When copper(I) selenide (Cu₂Se) (#63) is calculated with SevenNet-l3i5 (machine-learned potential), the Hill-averaged shear modulus G_H is 15.26 GPa, the Young's modulus (Voigt–Reuss–Hill average) is 40.69 GPa, the Voigt-Reuss-Hill Poisson ratio ν_VRH is 0.333, the polycrystalline longitudinal sound velocity is 3.142 km/s, the S-wave velocity of the polycrystalline material is 1.571 km/s and the Debye temperature from elastic constants is 198.6 K. Measurements on Cu2Se (α, Fm-3m) find a Debye temperature of 235 K.
When calcium iodide (CaI₂) (#62) is calculated with HSEsol+SOC, the Hill-averaged shear modulus G_H is 6.28 GPa, the Young's modulus (Voigt–Reuss–Hill average) is 16.09 GPa, the Voigt-Reuss-Hill Poisson ratio ν_VRH is 0.280, the polycrystalline longitudinal sound velocity is 2.271 km/s, the S-wave velocity of the polycrystalline material is 1.255 km/s and the Debye temperature from elastic constants is 120.9 K.
We ran SevenNet-0 (machine-learned potential) on Sc₅CoGa₄ (#123) and found that its Hill-averaged shear modulus G_H is 15.10 GPa, its Young's modulus (Voigt–Reuss–Hill average) is 42.47 GPa, its elastic stiffness coefficient c11 is 93.77 GPa, its elastic stiffness coefficient c12 is 73.24 GPa, its elastic stiffness coefficient c13 is 70.46 GPa and its elastic stiffness coefficient c33 is 76.03 GPa.
We ran MACE-MPA-0 (machine-learned potential) on Ti₃InO (#63) and found that its Hill-averaged shear modulus G_H is 56.92 GPa, its Young's modulus (Voigt–Reuss–Hill average) is 148.7 GPa, its Voigt-Reuss-Hill Poisson ratio ν_VRH is 0.306, its polycrystalline longitudinal sound velocity is 5.754 km/s, its S-wave velocity of the polycrystalline material is 3.043 km/s and its Debye temperature from elastic constants is 412.2 K.
We ran r2SCAN on Ba₂AlGeP (#11) (cell parameters taken from Ba₂AlSnP) and found that its Hill-averaged shear modulus G_H is 12.12 GPa, its Young's modulus (Voigt–Reuss–Hill average) is 30.71 GPa, its Voigt-Reuss-Hill Poisson ratio ν_VRH is 0.266, its polycrystalline longitudinal sound velocity is 3.164 km/s and its S-wave velocity of the polycrystalline material is 1.786 km/s.
We ran EAM (force field) on Ti2Ni5 (R-3m) and found that its Hill-averaged shear modulus G_H is 39.03 GPa, its Young's modulus (Voigt–Reuss–Hill average) is 104.2 GPa, its elastic stiffness coefficient c11 is 157.4 GPa, its elastic stiffness coefficient c12 is 68.81 GPa, its elastic stiffness coefficient c13 is 69.19 GPa and its elastic stiffness coefficient c33 is 235.9 GPa.
When Fe₃As₂O₈ (#2) is calculated with MACE-MPA-0 (machine-learned potential), the Hill-averaged shear modulus G_H is 26.62 GPa, the Young's modulus (Voigt–Reuss–Hill average) is 69.75 GPa, the Voigt-Reuss-Hill Poisson ratio ν_VRH is 0.310, the polycrystalline longitudinal sound velocity is 4.750 km/s, the S-wave velocity of the polycrystalline material is 2.491 km/s and the Debye temperature from elastic constants is 350.4 K.
We ran r2SCAN on lanthanum hafnate (La₂Hf₂O₇) (#12) and found that its Hill-averaged shear modulus G_H is 25.02 GPa, its Young's modulus (Voigt–Reuss–Hill average) is 69.73 GPa, its Voigt-Reuss-Hill Poisson ratio ν_VRH is 0.393, its polycrystalline longitudinal sound velocity is 4.759 km/s and its S-wave velocity of the polycrystalline material is 1.996 km/s.